Within r²SCAN+rVV10, N/Ag(111) with 10.4 N atoms nm⁻² adsorbed on the originally clean surface (0.86 nm² cell) (remark: a rebuilt layer, which a real surface needn't reach) is found to have a number of severed backbonds in the slab cell of 24.
Within HSE06 (relaxed in HSE06), one Cl atom replacing one O atom in amorphous In-Ga-Zn oxide (In:Ga:Zn atomic ratio 4:2:3) (at an O site originally bonded to In at 2.05 Å, In at 2.10 Å, In at 2.11 Å) (remark: a learned potential made the glass; not checked against measurements; one site in one model; includes a lasting rearrangement of the glass) is found to have an energy of reaction of ½Cl<sub>2</sub> with the oxygen vacancy of charge 0 to give a filled site of charge +1 (Fermi level at the bottom of the conduction band, negative if energetically favourable) of -1.63 eV and an energy of reaction of ½Cl<sub>2</sub> with the oxygen vacancy of charge +2 to give a filled site of charge +1 (Fermi level at the bottom of the conduction band, negative if energetically favourable) of -2.14 eV.
Within PBEsol on HSE06 geometries, an O vacancy (charge +2; 0.5 Å into the amorphous In3GaZn2O8 from the interface; nearest its centre are Zn at 2.1 Å, Hf at 2.2 Å and Ga at 2.4 Å) in a stack of amorphous HfO<sub>2</sub> film on amorphous In<sub>3</sub>GaZn<sub>2</sub>O<sub>8</sub> (remark: atoms' shifts narrowly missed their lab check; one small model of the interface; includes a wider rearrangement of the stack) is found to have a Zn 2p ΔBE due to the defect (initial state, single atom, r = 3.7 Å from the defect centre) of 0.15 eV, an O 1s ΔBE due to the defect (initial state, single atom, r = 3.7 Å from the defect centre) of 0.19 eV, a Hf 4f ΔBE due to the defect (initial state, single atom, r = 3.9 Å from the defect centre) of 0.26 eV and a Zn 2p ΔBE due to the defect (initial state, single atom, r = 4.0 Å from the defect centre) of 0.03 eV.
The band of the symmetric N-C stretch of CH3 bonded to N (3 modes per cell) at the reacting site after the step N-H* + Hf(NMe2)4 → N-Hf(NMe2)3* + HNMe2 on β-Si<sub>3</sub>N<sub>4</sub>(0001) with 6.0 NH<sub>2</sub>/nm² and 6.0 NH/nm² (1.5 nm² cell) was studied in rev-vdW-DF2 (remark: the product may have lower forms), where its average bond length for the stretching mode equals 1.454 Å.
Within rev-vdW-DF2, a cluster of 2 Pd atoms on α-cristobalite SiO<sub>2</sub>(101) with 4.9 surface F per nm² (lowest form found, unreacted with the surface) (remark: the same calculation in r2SCAN+rVV10 missed its lab check) is found to have an E<sub>form</sub> per atom (vs. bulk metal) of 3.02 eV and an E<sub>b</sub> = (E<sub>slab</sub> + n E<sub>atom</sub> − E<sub>cluster</sub>/slab)/n of 1.00 eV.
Within r²SCAN-D4//rev-vdW-DF2, solid Mo(C5H5)(allyl)(CO)2 (molecular crystal, space group P21/c, 8 formula units per primitive cell, hypothetical packing copied from the Cr analogue, an ordered model of a disordered crystal) (remark: the same calculation in rev-vdW-DF2 missed its lab check on differences between like compounds) is found to have a heat of sublimation at 298 K of 81.4 kJ mol⁻¹.
an O vacancy near the interface between amorphous HfO<sub>2</sub> and monolayer WSe<sub>2</sub>, HfO<sub>2</sub> on top (3.2 Å into the amorphous HfO2 from interface 1, at a site bonded to 3 Hf) was studied in HISS (remark: one site in one model; a nearby site is lower; a lower state of another sort isn't counted; the defect moves or rebonds away from this site; a lower structure may be missing; the same calculation in HSE06 missed its lab check), where its (+2/+1) charge transition level above the VBM of monolayer WSe<sub>2</sub> equals 1.45 eV.
the reaction (MeCp)* → cyclo[C(CH2)CHCHCHCH]* + H* on Si-terminated ZrSi2(021) (axes c < a < b) was studied in harmonic transition-state theory on RPBE//rev-vdW-DF2, where its log10 of the rate constant of the forward reaction in s⁻¹ at 200 °C equals -0.3, its log10 of the rate constant of the forward reaction in s⁻¹ at 300 °C equals 1.9, its log10 of the rate constant of the forward reaction in s⁻¹ at 400 °C equals 3.4 and its log10 of the reverse rate constant in s⁻¹ at 300 °C, per site at unit coverages equals -1.1.
wurtzite ZnO containing 25 at.% calcium relative to total cations ((0001) film at +3% biaxial strain, one quasi-random Zn36Ca12O48 cell, single domain) was studied in r²SCAN+rVV10 (remark: not checked against measurements), where its piezoelectric modulus e<sub>33</sub> equals 2.09 C/m2, its piezoelectric modulus e<sub>31</sub> equals -0.43 C/m2, its piezoelectric modulus e<sub>15</sub> equals -0.30 C/m2 and its piezoelectric stress constant e<sub>31</sub>,f of a clamped thin film equals -2.13 C/m2.
Within r²SCAN ΔSCF, a Zn atom (neighbours O at 1.91, 1.96 and 2.02 Å; H at 1.67 Å; nearest metal Zn at 2.88 Å; 1.67 Å from the defect) at an O vacancy with one H 2.4 Å away (charge -1; as H on metal; the missing O was bonded to 2 In, 1 Ga and 1 Zn; the metals nearest to the vacant site are In at 1.7 Å, Ga at 1.9 Å, Zn at 2.3 Å, In at 2.6 Å and Zn at 3.4 Å) in amorphous 1:3:6 indium-gallium-zinc oxide (remark: not checked against measurements; a learned potential made the glass; it may ionize in a larger cell; metals trap two of the electrons, and in HSE06 such forms are almost never as stable as charge +1; without the cell's charged background, about 0.2 eV higher per unit of positive charge) is found to have a Zn 2p XPS binding energy shift vs. the mean over Zn atoms in the defect-free film of -0.18 eV.
The etch step CH3F(g) → CH3 (on 1 Si) + F (on 1 Si) (CH3F breaking its C-F bond) on Si(111)-(2×2) in the adatom/rest-atom reconstruction, adsorbate-free (1.54 nm² cell) was studied in r²SCAN+rVV10 (remark: not checked against measurements), where its ΔE<sub>ads</sub> before reaction (negative if bound) equals -0.28 eV and its reaction energy with the separated reactants as the zero of energy equals -3.93 eV.
Within r²SCAN with HSE06 band edges, Pt on Zn's site in MgZnO2 [Pmc21] (an ordered alloy) (remark: such peaks were too low in GaN) is found to have a luminescence peak if a centre of charge 0 captures a hole radiatively of 1.14 eV.
Within r²SCAN, the Nb-N pair (NbHf–NO) in baddeleyite-type hafnium oxide (charge 0, on the O site with 4 Hf at 2.14 to 2.25 Å, atom: Hf with 6 O at 2.04 to 2.25 Å and 1 N at 2.19 Å, 2.2 Å from the defect) is found to have a ground-state partial charge on hafnium from Bader analysis of 2.61 e and a shift in the QTAIM atomic charge of Hf from its value in the defect-free crystal of -0.04 e.
Within LAK on r²SCAN geometries, a Zn atom (bonded to 4 O at 1.88 to 2.17 Å) (the higher in coupling of 2 such) in amorphous indium-zinc oxide (1:5 In:Zn) (defect-free, quenched sample 4) (remark: such values missed their lab check; a learned potential made the glass) is found to have a ⁶⁷Zn C_Q of 42.0 MHz.
Within LAK on r²SCAN geometries, an In atom (neighbours O at 2.05, 2.08, 2.09, 2.26 and 2.45 Å; nearest metal Zn at 2.92 Å; 6.3 Å from the defect) at an O vacancy holding one H (charge 0; as H on metal; the missing O was bonded to 2 In and 1 Ga; nearest metals Ga at 1.7 Å, In at 2.0 Å, In at 2.4 Å, Ga at 3.3 Å and Zn at 3.4 Å) in InGaZnO<sub>4</sub> (amorphous, quench rate = 3 K/ps) (remark: a learned potential made the glass; it may ionize in a larger cell; this form is never the stable one in HSE06) is found to have a N<sub>s</sub>↑ − N<sub>s</sub>↓ in the atom's PAW sphere of 0.008 electrons, a n<sub>p</sub>↑ − n<sub>p</sub>↓ within the atomic PAW sphere of 0.004 electrons and a d-projected spin population within the atomic PAW sphere of 0.001 electrons.
Within a mean-field microkinetic model on rev-vdW-DF2 (worse than guessing on published processes), thermal ALD of TaSi2 on Si-terminated TaSi2(10-12) from TaBr5, then SiH2Cl2 (doses: 10 Pa for 2 s then 100 Pa for 10 s, with 5 s purges) (remark: this model missed its lab check; some by-products' volatility is assumed; etching; that may be false, as this functional puts deposition too far uphill; the amount may depend on the film's assumed reach) is found to have a net Si GPC at 400 °C of -3.4 atoms/nm² and a net Ta GPC at 400 °C of -1.7 atoms/nm².
N<sub>2</sub>H<sub>4</sub>* → 2 NH<sub>2</sub>* on Cp-precovered Rh(211) (1.7 Cp/nm²) (1.78 nm² cell) was studied in optB88-vdW//rev-vdW-DF2 (remark: the same calculation in rev-vdW-DF2 missed its lab check on clean surfaces' barriers; the search may have missed a lower arrangement of the layer; the clean surface's cell may differ in width), where its ΔE<sub>TS</sub> relative to the clean surface (gas-phase reference for both) equals 0.29 eV.
Within r²SCAN, Mo diffusion along the coincidence interface of Rh(111) with Si-terminated 3C-SiC(111) (matched at 4:3 surface cells, rotated by 30°, SiC strained by 0.7% and 0.7%) (remark: this method missed its lab check; an idealized interface) is found to have an energy of the segregated solute minus that at its most stable site in bulk Rh of -0.07 eV.
The Mn-Ca pair (MnGa–CaGa) in gallium nitride (net spin 2 μB at charge +1 and 3 μB at charge 0) was studied in DD-r²SCAN (remark: such barriers missed their lab check, and real ones can be far lower), where its ΔE<sub>b</sub> for e⁻ capture (Marcus), initial charge state +1 equals 1.43 eV, its classical hole trapping barrier from configuration-coordinate potential energy curves, defect charge 0 before capture equals 0.08 eV and its activation barrier for capture of a hole at charge 0, Marcus model equals 0.03 eV.
N(CH<sub>3</sub>)<sub>2</sub> ligand loss, Mo((CH<sub>3</sub>)<sub>3</sub>CN)2(N(CH<sub>3</sub>)<sub>2</sub>)2(ads) → Mo((CH<sub>3</sub>)<sub>3</sub>CN)2(N(CH<sub>3</sub>)<sub>2</sub>)(ads) + N(CH<sub>3</sub>)<sub>2</sub>(ads), on Mo(110) with 11.4 Si atoms/nm² preadsorbed (1.75 nm² cell) was studied in harmonic transition-state theory on r²SCAN+rVV10//rev-vdW-DF2 (remark: the same calculation in rev-vdW-DF2 missed its lab check on clean surfaces' barriers; the surface itself rearranges; may be too fast, as any rise to the separated fragments isn't counted), where its log10 of the rate constant of the forward reaction in s⁻¹ at 200 °C equals 5.5, its log10 of the rate constant of the forward reaction in s⁻¹ at 300 °C equals 7.0, its log10 of the rate constant of the forward reaction in s⁻¹ at 400 °C equals 8.0 and its log10 of the reaction probability per gas-surface collision at 300 °C equals 0.0.
Within r²SCAN with a full core hole, an O atom (of a hydroxyl; neighbours Ga at 1.84 Å (which has 4 O), Ga at 1.89 Å (5 O); H at 1.044 Å; 1.04 Å from the defect) at interstitial H (charge +1; as a hydroxyl; nearest metals Ga at 2.3 Å, Ga at 2.4 Å, Zn at 2.4 Å, Ga at 2.7 Å and Ga at 2.8 Å) in amorphous gallium-zinc oxide (5:1 Ga:Zn) (1 eV broadening, energy scale calibrated to ZnO's measured peak) (remark: such values missed their lab check; a learned potential made the glass) is found to have an O K-edge onset energy (σ = 0.25 Mb) of 534.26 eV, a centroid energy of the O K-edge absorption spectrum between 528 and 548 eV of 540.01 eV, a photon energy of the 1st of 2 absorption maxima at the oxygen K edge of 538.7 eV and an energy position of oxygen K-edge XANES peak 2 of 2 of 541.2 eV.
Within PBEsol ΔSCF on r²SCAN+rVV10 geometries, a Cl atom (bonded to 2 Ga of the surface) of reacted HfCl4 (split into Cl3Hf (on Ga and O) and Cl (on Ga)) on bare β-Ga2O3(010) (coverage 0.73 per nm²) (remark: its lab check passed, but had no case like this; the surface is metastable, as it has a lower form; other products may be lower) is found to have a Cl 2p3/2 BE (vs. E<sub>vac</sub> of the adsorbate-free surface, one-point calibration to experiment) of 205.62 eV.
Within ωB97M-V/SMD//B3LYP-D4, hydrolytic cleavage of the silicon–germanium bond of the SiGe model compound SiH(GeH<sub>3</sub>)(OH)-GeH<sub>3</sub> facilitated by aqueous H<sub>3</sub>PO<sub>4</sub> (3 further explicit waters, etchant at 1 mol/L, direct path with no adduct) (remark: this method missed its lab check) is found to have a reactant complex (RC) electronic energy relative to infinitely separated reactants of -43.5 kJ mol⁻¹, an electronic energy of the first transition state relative to the separated reactants (Si-O forms, Si-Ge breaks and H transfer) of 34.6 kJ/mol, an electronic energy of the post-cleavage intermediate (new group on the central atom) minus the sum of the electronic energies of the isolated reactants of 20.5 kJ mol⁻¹, a second-step (2 H transfers) transition-state electronic energy relative to the reactants at infinite separation of 36.6 kJ mol⁻¹ and a product complex (PC) electronic energy relative to infinitely separated reactants of -113.6 kJ mol⁻¹.
Within HSE06 ΔSCF on r²SCAN geometries, a metal with a share of the trapped electrons at an O vacancy (charge 0) in amorphous In-Ga-Zn oxide (In:Ga:Zn = 2:1:1) (remark: not checked against measurements; a learned potential made the glass; some sites may ionize in a larger cell) is found to have a Ga 2p ⟨ΔE<sub>b</sub>⟩ over 21 Ga sites (zero at the mean Ga binding energy of the film without defects) of -0.30 eV, a lowest shift in Ga 2p core-electron binding energy (ΔCEBE) among 21 gallium sites, measured from the gallium mean in the defect-free film of -0.81 eV, a Ga 2p BE shift vs. the defect-free film's Ga mean (highest of 21 sites occupied by Ga) of 0.12 eV, a 1σ width of the Ga 2p core-level shift (CLS) distribution for the 21 sites where that species is Ga of 0.25 eV, a mean Ga 2p core-level binding-energy shift over the 18 sites bonded to 3 O (relative to the Ga mean in the defect-free film) of -0.33 eV and a mean Ga 2p core-level binding-energy shift over the 3 sites bonded to 4 O (relative to the Ga mean in the defect-free film) of -0.11 eV.